Calculated properties

Mo(CO)6 adsorbed on a full inhibitor layer of acetic acid (bound by AcOH + OH* → C2H3O2* + H2O; 3.4 per nm²), less one molecule per cell, on amorphous SiO2 with 4.1 OH per 100 Å² of surface (1.45 nm² surface unit cell, gas-phase pressure of 10 Pa) was studied in transition-state theory on optB88-vdW//r2SCAN+rVV10 (remark: not checked against measurements; one patch of a glass that a learned potential made; the slab has a lower form; with estimated vibrations), where its log10 of the equilibrium fractional coverage by the intact molecule, ignoring reactions (250 °C) equals -5.9.
Within DD-r2SCAN, the V_O–In_Hf complex in monoclinic HfO2 (O site with Hf coordination number 3 and average bond distance 2.08 Å, supercell moment 1 μB for charge +2, 0 μB for charge +1) (remark: the host itself traps this carrier about as well) is found to have a transition level above valence band (+2/+1) of 0.70 eV and a transition level below conduction band (+2/+1) of 5.88 eV.
the sublimation of solid Ga2Br6 to gaseous Ga2Br6 (molecular solid, P21/c, 2 f.u. per primitive cell) was studied in PBE0-D4//rev-vdW-DF2 (remark: the same calculation in rev-vdW-DF2 missed its lab check on differences between like compounds), where its static sublimation energy (no vibrations) equals 121.1 kJ/mol, its sublimation enthalpy at 298 K equals 116.2 kJ/mol and its D4 dispersion part of the static sublimation energy equals 130.5 kJ/mol.
An O atom (bonded to 1 In and 2 Zn; 3.92 Å from the defect) at an O vacancy (charge 0; the missing O was bonded to 2 In and 1 Zn; nearest metals Zn at 1.6 Å, In at 1.9 Å, In at 2.5 Å, Ga at 3.0 Å and Ga at 3.5 Å) in amorphous InGaZnO4 of low density (4.75 g/cm³) was studied in r2SCAN (remark: such values missed their lab check; a learned potential made the glass), where its quadrupole coupling C_Q of ¹⁷O equals 5.43 MHz and its field-gradient asymmetry η equals 0.12.
gaseous SiCl3(NHtBu) (name: (tert-butylamino)trichlorosilane) was studied in ωB97M-V//ωB97X-D3(BJ), where its change in the cation's energy on relaxing from the neutral's geometry equals -0.55 eV.
Within r2SCAN with HSE06 band edges, the point defect Mg_Y in C-type Y2O3 (at the 24d position, 6 × O at ⟨d⟩ = 2.28 Å) (remark: a further charge may be stable; this method missed its lab check) is found to have a highest stable charge of 1 e and a lowest stable charge of -1 e.
the reaction SiClF* → SiF* + Cl* on Si-terminated tetragonal WSi2(112) was studied in harmonic transition-state theory on optB88-vdW//rev-vdW-DF2 (remark: the same calculation in rev-vdW-DF2 missed its lab check on barriers), where its log10 of the forward rate constant in s⁻¹ (200 °C) equals 8.9, its log10 of the forward rate constant in s⁻¹ (300 °C) equals 9.6 and its log10 of the forward rate constant in s⁻¹ (400 °C) equals 10.0.
Within HSE06-D3(BJ)//r2SCAN+rVV10 with a ωB97M-V cluster correction, the reaction Cl* + H* → HCl(g) (recombinative desorption) at the two atoms of one dimer (Ge-Cl and Sn-H) on otherwise H-passivated Ge(001)-2×1 surface (2.56 nm² simulation cell) (remark: not checked against measurements) is found to have a reaction energy (to the separated products) of 1.81 eV, a reaction energy (to the adsorbed products, before desorption) of 1.48 eV and a desorption energy of the gaseous product of 0.33 eV.